Computed values

According to DFT-PBEsol, TiNb2B2(101) surface [P4/mbm, #127] (d_slab = 11.5 Å) has a density of states within about 0.2 eV of the Fermi level of 0.694 states/eV per atom.
According to DFT-HSE06, a Sb substitutional on Se in SrCuSeF [P4/nmm, #129] (1 in every 8 substituted) (remark: doubtful) has a net spin moment of the cell of 1 μB.
At the DFT-r2SCAN level, In3GaAs4 [Pm, #6] shows a lattice constant a of 6.963 Å, a lattice constant b of 4.225 Å and a lattice constant c of 7.339 Å.
According to v2-sregTM, TaWMo2 [P4/mmm, #123] has a density of states within about 0.2 eV of the Fermi level of 0.471 states/eV per atom and a mean Fermi velocity of 6.976 10⁵ m/s.
At the DFT-HSE06 level, Hf substituting for Zr in ZrInSeS [R3m] (1 in 7) (remark: doubtful: the cells may differ in a second way, such as a distortion that only some of them made, so their differences needn't come from the stated change) shows a substitution energy of -0.10 eV.
At the DFT-PBEsol level, Sc2PdAu [P4/mmm, #123] (remark: without LO-TO splitting) shows a highest zone-center phonon frequency of 249 cm⁻¹.
At the SCAN+rVV10 level, BaMnPtO6 [P312, #149] shows a largest spin moment on one atom of 2.527 μB.
According to DFT-r2SCAN, NiCu2Zn3 [P-3m1, #164] has a density of states within about 0.4 eV of the Fermi level of 0.338 states/eV per atom.
At the DFT-PBEsol level, Hg2AlGa3Se4 [Cm, #8] shows a formation energy of -0.42 eV per atom.
At the SevenNet-l3i5 (machine-learned potential) level, Co5CuAl6 [Cmmm] (remark: without LO-TO splitting) shows a highest zone-center phonon frequency of 355 cm⁻¹.
At the DFT-r2SCAN level, BaHfAs2(11-20) surface [R-3m, #166] (d_slab = 6.0 Å) shows a work function of 3.37 eV.
At the DFT-r2SCAN level, IrNi5(10-10) surface [P-62m, #189] (d_slab = 3.8 Å) shows a net magnetic moment of 0.86 μB per atom.
At the r2SCAN+D3(BJ) level, a neutral Ga vacancy (site 1 of 3) in Y2ZnGa3 [P3m1, #156] (24-atom cell, chemical potentials of the pure elements) shows a formation energy of 1.62 eV.
According to rSCAN, BaSr3Sb2O [I4mm, #107] has a formation energy of -1.83 eV per atom.
According to MS-PBEl, a neutral Zr-on-Pd antisite in ZrPdIn5 [P4/mmm, #123] (28-atom cell, chemical potentials of the pure elements) (remark: doubtful: it includes the strain energy of another functional's geometry) has a formation energy of 1.69 eV.
According to BLYP, Ba3MnN3 [P63/m] has a net magnetic moment of 0.15 μB per atom.
According to DFT-PBEsol, a Fe substitutional on Mn in Mg3MnO4 [Cmmm, #65] (1 in every 8 substituted) has a substitution energy of 1.00 eV.
According to DFT-PBEsol, an Ag substitutional on Au in AuTlS2 [P4/mbm, #127] (1 in every 8 substituted) has a calculated gap between filled and empty levels of 0.000 eV.
At the mTASK level, a sheet of MnCr2O8 [P-3] (1 layer) shows a net magnetic moment of 0.27 μB per atom.
At the DFT-r2SCAN level, TaNbCo2(010) surface [P21/m, #11] (d_slab = 3.9 Å) shows a surface energy of 2.65 J/m².
At the PET-OMat-S (machine-learned potential) level, Pt3Sn4 [C2/m, #12] shows a shear modulus (Hill average) of 29.04 GPa, a Young's modulus (Hill average) of 79.09 GPa, a Poisson's ratio (Hill average) of 0.362, a longitudinal speed of sound in a polycrystal of 3.384 km/s, a transverse speed of sound in a polycrystal of 1.575 km/s and an elastic Debye temperature of 190.0 K.
At the optPBE-vdW level, Al5As3Sb2 [Imm2, #44] shows a mean electron effective mass of 0.35 electron masses.
At the DFT-r2SCAN level, Ba substituting for La in K2AcLaS4 [P2/m] (1 in 4) (remark: doubtful: the moment doesn't fit the electron count, so bands are partly filled on this k-mesh) shows a net spin moment of the cell of 0.756 μB and a largest spin moment on one atom of 0.097 μB.
According to PET-OMAD-S (machine-learned potential), Mg2Rh5B4 [Fmmm, #69] has a bulk modulus of 164 GPa.